Relaxed structures from a DFT study of a free-standing (001) film of 6 cation layers cut from β (C2/m) Ga2O3; indexed on a 12.2 × 3.0 × 5.8 Å cell, 2×1 cell, with 1 × (O replaced by 2 Cl) on each face per 37 Å² cell

They can include metastable forms, forms that only their symmetry keeps from distorting, and reference structures, such as a clean host or a free molecule. Many lattices were held, and may come from another functional. Learned potentials proposed many of the starting structures, and made any amorphous part.

A film (4 Cl, 24 Ga and 34 O atoms), relaxed in r2SCAN+rVV10:
62
Lattice="6.0842 0 0 1.521 6.1232 0 0 0 32.1" pbc="T T F"
Cl 2.847 1.717 6.994
Cl 5.962 3.778 7.689
O 5.931 0.562 7.933
O 2.883 4.578 8.427
Ga 1.498 0.483 8.575
Ga 4.399 1.125 8.553
O 4.683 6.095 9.283
Ga 1.486 3.874 9.353
Ga 4.441 4.228 9.487
O 1.502 2.079 9.986
O 4.497 2.308 10.004
O 6.137 4.228 10.689
O 3.02 4.192 10.922
Ga 3.032 2.301 11.45
Ga 6.084 2.304 11.382
O 6.071 0.383 11.601
O 3.044 0.421 11.888
Ga 6.089 5.536 12.051
Ga 3.022 5.577 12.127
O 1.489 2.626 12.596
O 4.598 2.647 12.584
O 6.101 5.057 13.829
O 3.026 5.061 13.878
Ga 1.52 2.193 14.378
Ga 4.57 2.196 14.361
O 3.046 1.207 14.682
O 6.085 1.191 14.665
Ga 1.516 5.417 15.029
Ga 4.569 5.419 15.002
O 1.519 3.518 15.701
O 4.567 3.528 15.674
O 3.039 5.573 16.427
O 6.087 5.582 16.4
Ga 3.037 3.681 17.098
Ga 6.09 3.684 17.072
O 3.038 1.771 17.418
O 6.084 1.786 17.436
Ga 1.515 0.782 17.74
Ga 4.565 0.785 17.722
O 4.58 4.039 18.222
O 1.505 4.043 18.272
O 1.486 0.328 19.517
O 4.596 0.35 19.504
Ga 4.582 3.521 19.974
Ga 1.516 3.563 20.05
O 3.04 2.554 20.212
O 6.097 2.593 20.499
Ga 3.053 0.673 20.65
Ga 6.084 0.672 20.718
O 4.586 4.906 21.179
O 1.467 4.871 21.412
O 1.587 0.667 22.096
O 4.582 0.897 22.114
Ga 3.162 4.87 22.613
Ga 6.118 5.225 22.748
O 2.921 3.004 22.817
Ga 1.685 1.849 23.546
Ga 4.585 2.493 23.523
O 4.719 4.522 23.674
O 6.238 2.417 24.162
Cl 1.643 5.323 24.411
Cl 3.238 1.26 25.106

A film (4 Cl, 24 Ga and 34 O atoms), relaxed in r2SCAN+rVV10:
62
Lattice="6.0842 0 0 1.521 6.1232 0 0 0 34.7" pbc="T T F"
Cl 1.617 0.258 7.016
Cl 5.598 2.506 8.732
Ga 3.063 5.657 8.991
O 3.056 3.845 9.526
O 4.71 5.843 9.926
Ga 4.661 0.859 9.998
O 1.461 5.741 10.01
Ga 4.523 4.02 10.728
Ga 1.636 3.972 10.807
O 4.529 2.109 11.389
O 1.508 2.201 11.429
O 6.048 4.242 11.926
O 3.1 4.234 12.119
Ga 3.006 2.276 12.742
Ga 6.115 2.257 12.704
O 6.065 0.345 13.016
O 3.047 0.377 13.052
Ga 6.068 5.498 13.36
Ga 3.042 5.559 13.407
O 1.504 2.683 13.942
O 4.586 2.66 13.882
O 6.081 5.037 15.135
O 3.042 5.051 15.161
Ga 1.519 2.192 15.7
Ga 4.571 2.202 15.659
O 3.05 1.198 15.961
O 6.081 1.188 15.971
Ga 1.516 5.409 16.31
Ga 4.567 5.416 16.311
O 1.517 3.524 17.005
O 4.567 3.521 16.996
O 3.046 5.578 17.697
O 6.081 5.581 17.706
Ga 3.048 3.694 18.392
Ga 6.08 3.686 18.392
O 3.045 1.792 18.73
O 6.076 1.781 18.74
Ga 1.523 0.788 19.001
Ga 4.556 0.778 19.042
O 1.522 4.052 19.541
O 4.566 4.065 19.567
O 1.537 0.296 20.759
O 4.541 0.321 20.819
Ga 1.521 3.547 21.296
Ga 4.578 3.605 21.342
O 6.079 2.604 21.649
O 3.06 2.636 21.686
Ga 3.01 0.723 21.996
Ga 6.12 0.706 21.96
O 1.463 4.871 22.584
O 4.6 4.863 22.775
O 1.534 0.781 23.272
O 4.598 0.874 23.311
Ga 2.928 5.135 23.895
Ga 6.123 5.089 23.976
Ga 4.466 2.125 24.7
O 3.102 3.365 24.691
O 5.937 3.264 24.775
O 1.507 5.261 25.176
Ga 1.5 3.449 25.71
Cl 3.526 0.473 25.963
Cl 1.429 2.723 27.684

A film (4 Cl, 24 Ga and 34 O atoms), relaxed in r2SCAN+rVV10:
62
Lattice="6.0842 0 0 1.521 6.1232 0 0 0 33.4" pbc="T T F"
Cl 1.609 0.311 6.993
Cl 5.581 2.559 8.707
Ga 3.051 5.714 8.969
O 3.043 3.904 9.506
O 4.697 5.902 9.907
Ga 4.648 0.918 9.977
O 1.448 5.8 9.987
Ga 4.509 4.08 10.709
Ga 1.622 4.033 10.786
O 4.515 2.169 11.368
O 1.493 2.262 11.407
O 6.034 4.303 11.906
O 3.085 4.294 12.099
Ga 2.99 2.335 12.72
Ga 6.101 2.317 12.684
O 3.031 0.438 13.033
O 6.051 0.405 12.995
Ga 6.053 5.56 13.34
Ga 3.026 5.618 13.389
O 1.49 2.743 13.922
O 4.57 2.721 13.861
O 3.026 5.113 15.144
O 6.063 5.098 15.114
Ga 4.555 2.264 15.637
Ga 1.502 2.252 15.681
O 6.063 1.246 15.944
O 3.035 1.26 15.946
Ga 1.497 5.468 16.291
Ga 4.551 5.478 16.291
O 1.5 3.586 16.982
O 4.548 3.581 16.977
O 3.031 5.645 17.684
O 6.059 5.638 17.684
Ga 6.057 3.746 18.383
Ga 3.032 3.757 18.365
O 6.061 1.832 18.695
O 3.025 1.854 18.717
Ga 1.506 0.85 18.993
Ga 4.537 0.842 19.006
O 1.511 4.122 19.507
O 4.536 4.12 19.556
O 1.533 0.392 20.771
O 4.515 0.352 20.778
Ga 1.508 3.606 21.258
Ga 4.546 3.66 21.345
O 6.058 2.618 21.484
O 3.034 2.659 21.696
Ga 6.078 0.725 21.896
Ga 3.017 0.74 21.97
O 1.543 4.965 22.506
O 4.497 4.968 22.722
O 4.584 0.86 23.314
O 1.504 0.939 23.361
Ga 6.195 5.105 23.975
O 6.02 3.222 24.061
Ga 2.989 5.124 24.06
Ga 1.464 2.35 24.627
Ga 4.67 2.127 24.669
O 3.131 3.077 24.73
O 1.53 5.143 25.121
Cl 4.614 5.764 25.705
Cl 6.146 1.682 26.407
